Computed values

We ran HSE06 on PtSiS (space group Pca2₁, #29) and found that its lattice constant a is 5.763 Å, its lattice constant b is 5.844 Å, its lattice constant c is 5.714 Å, its density is 8.809 g/cm³ and its mean distance to the nearest neighbour is 2.261 Å. When ZnCu2Al2Te6 (space group P1) is calculated with r2SCAN, the lattice constant a is 7.266 Å, the lattice constant b is 7.269 Å, the lattice constant c is 8.044 Å, the density is 5.297 g/cm³ and the mean distance to the nearest neighbour is 2.573 Å. When Ni₃Ir₄V (space group I4/mmm, #139) is calculated with r2SCAN, the lattice constant a is 3.786 Å, the lattice constant c is 14.16 Å, the density is 16.29 g/cm³ and the mean distance to the nearest neighbour is 2.563 Å. When hcp Al (uniaxial [0001] strain of +0.8%) is calculated with r2SCAN (remark: doubtful: the k-mesh, or the interpolation on it, may be too coarse), the lattice constant a is 2.819 Å, the mean distance to the nearest neighbour is 2.819 Å, the shortest distance from Al to its first shell of neighbours is 2.819 Å, the longest distance from Al to its first shell of neighbours is 2.845 Å and the mean transverse strain is -0.078 %. When Mg₆Te₅Se (space group C2/m, #12) is calculated with HSE06, the lattice constant a is 7.168 Å, the lattice constant b is 12.42 Å, the lattice constant c is 7.160 Å, the density is 4.769 g/cm³, the mean distance to the nearest neighbour is 2.853 Å and the β of the conventional cell is 109.5 °. We ran r2SCAN on CsUO3Br (space group P21/m) (+2% uniaxial strain along [010]) and found that its lattice constant a is 7.751 Å, its lattice constant b is 4.270 Å, its lattice constant c is 9.252 Å, its density is 5.607 g/cm³, its mean distance to the nearest neighbour is 2.293 Å and its shortest distance from Br to its first shell of neighbours is 3.082 Å. We ran HSE06 on CdZnGeSe4 (space group I-4) (-4.5% biaxial strain in the (001) plane) and found that its lattice constant a is 5.296 Å, its lattice constant c is 12.39 Å, its density is 5.411 g/cm³, its mean distance to the nearest neighbour is 2.409 Å, its shortest distance from Ge to its first shell of neighbours is 2.355 Å and its longest distance from Ge to its first shell of neighbours is 2.355 Å. When cubic Laves phase Co₂Nb (uniaxial [111] strain of -2.4%) is calculated with r2SCAN, the lattice constant a is 6.647 Å, the density is 9.541 g/cm³, the mean distance to the nearest neighbour is 2.454 Å, the shortest distance from Co to its first shell of neighbours is 2.326 Å, the longest distance from Co to its first shell of neighbours is 2.374 Å and the mean transverse strain is 0.654 %. Measurements on unstrained Co2Nb (Cu2Mg type (C15), Fd-3m) find a = 6.74 Å. We ran r2SCAN on H₆InGaN₂F₆ (space group Cm, #8) (-2% (001) biaxial strain) and found that its lattice constant a is 9.536 Å, its lattice constant b is 5.579 Å, its lattice constant c is 5.797 Å, its density is 3.582 g/cm³, its mean distance to the nearest neighbour is 1.471 Å and its shortest distance from H to its first shell of neighbours is 1.020 Å. We ran r2SCAN on Ni3Sn (space group P63/mmc) and found that its lattice constant a is 5.249 Å, its lattice constant c is 4.212 Å, its density is 9.739 g/cm³ and its mean distance to the nearest neighbour is 2.540 Å. In experiments on Ni3Sn (P63/mmc), a = 5.3 Å (LT, Mg3Cd type, XRD). We ran PBEsol on GaNi₂Fe (space group P4/mmm, #123) (pressurized to 2.5 GPa) and found that its lattice constant a is 3.556 Å, its lattice constant c is 3.527 Å, its density is 9.047 g/cm³, its mean distance to the nearest neighbour is 2.504 Å, its shortest distance from Ga to its first shell of neighbours is 2.504 Å and its longest distance from Ga to its first shell of neighbours is 2.514 Å. When Au₃Cr (space group Pm3̄m, #221) is calculated with PBEsol, the lattice constant a is 4.041 Å, the density is 16.17 g/cm³, the mean distance to the nearest neighbour is 2.858 Å, the shortest distance from Cr to its first shell of neighbours is 2.858 Å and the longest distance from Cr to its first shell of neighbours is 2.858 Å. We ran HSE06 on B₆NP₄As (space group P3m1, #156) (pressurized to 2.5 GPa) and found that its lattice constant a is 3.114 Å, its lattice constant c is 15.45 Å, its density is 3.554 g/cm³, its mean distance to the nearest neighbour is 1.865 Å, its shortest distance from N to its first shell of neighbours is 1.593 Å and its longest distance from N to its first shell of neighbours is 1.593 Å. When Pt₇Ge (space group Fm3̄m, #225) is calculated with r2SCAN, the lattice constant a is 7.881 Å, the density is 19.51 g/cm³, the mean distance to the nearest neighbour is 2.786 Å, the shortest distance from Ge to its first shell of neighbours is 2.786 Å and the longest distance from Ge to its first shell of neighbours is 2.786 Å. We ran r2SCAN on ZnSnCd₃Se₅ (space group R3m, #160) and found that its lattice constant a is 4.009 Å, its lattice constant c is 49.40 Å, its density is 6.636 g/cm³ and its mean distance to the nearest neighbour is 2.815 Å. We ran r2SCAN on InTi₂N (space group P6₃/mmc, #194) and found that its lattice constant a is 3.073 Å, its lattice constant c is 14.04 Å, its density is 6.496 g/cm³, its mean distance to the nearest neighbour is 2.318 Å, its shortest distance from Ti to its first shell of neighbours is 2.099 Å and its longest distance from Ti to its first shell of neighbours is 2.099 Å. Measurements on it find a = 3.07, c = 13.97 Å (hexagonal) and a density of 6.54 g/cm³ (theoretical density from lattice parameters).